wurtzite aluminum nitride (P63mc), Ni_Al, charge -1, spin 1, about Cs symmetry, nucleus: N with 3 Al at 1.83 to 1.86 Å and 1 Ni at 2.01 Å, 2.01 Å from the atom with the most spin, mean of 2 alike by DD-PBE0 on HSE06 geometries => ¹⁴N Fermi contact hyperfine constant 5.28 MHz, ¹⁴N dipolar HFCC A_dip (A∥ = A_iso + 2A_dip) 1.62 MHz, ¹⁴N NQCC 0.51 MHz, spin density integrated over the atom's Voronoi cell 0.059 electrons
wurtzite gallium nitride (P63mc), Sc_Ga–F_i complex, charge 0, spin 1/2, about Cs symmetry, nucleus: N with 4 Ga at 1.93 to 1.96 Å, 2.77 Å from the atom with the most spin by PBEsol on HSE06 geometries (remark: this charge is never the stable one) => ¹⁴N Fermi contact hyperfine constant 11.9 MHz, ¹⁴N dipolar HFCC A_dip (A∥ = A_iso + 2A_dip) 4.78 MHz, ¹⁴N NQCC 0.18 MHz, spin density integrated over the atom's Voronoi cell 0.092 electrons
sinoite (disilicon dinitride oxide), B_Si–N_O complex, charge +1, spin 1/2, about C1 symmetry, nucleus: N with 1 N at 1.53 Å and 1 Si at 1.75 Å, part of the defect and with the most spin by PBEsol on HSE06 geometries => ¹⁴N Fermi contact hyperfine constant 12.4 MHz, ¹⁴N dipolar HFCC A_dip (A∥ = A_iso + 2A_dip) 37.8 MHz, ¹⁴N NQCC -5.79 MHz, spin density integrated over the atom's Voronoi cell 0.772 electrons
hexagonal boron nitride, C_B–Si_B complex, at the measured lattice, charge +1, spin 1/2, about C1 symmetry, nucleus: N with 3 B at 1.45 Å, 3.0 Å from the atom with the most spin by PBEsol on HSE06 geometries => ¹⁴N Fermi contact hyperfine constant 14.4 MHz, ¹⁴N dipolar HFCC A_dip (A∥ = A_iso + 2A_dip) 3.99 MHz, ¹⁴N NQCC 0.25 MHz, spin density integrated over the atom's Voronoi cell 0.088 electrons
beta-silicon nitride, C_N–Mg_Si complex, charge 0, spin 1/2, on the N site with 3 Si at a mean 1.73 Å, about C1 symmetry, nucleus: N with 3 Si at 1.73 to 1.74 Å, 2.75 Å from the atom with the most spin by r2SCAN on HSE06 geometries (remark: in a test radical the isotropic part was over 25% off the all-electron value) => ¹⁴N Fermi contact hyperfine constant 10.9 MHz, ¹⁴N dipolar HFCC A_dip (A∥ = A_iso + 2A_dip) 3.16 MHz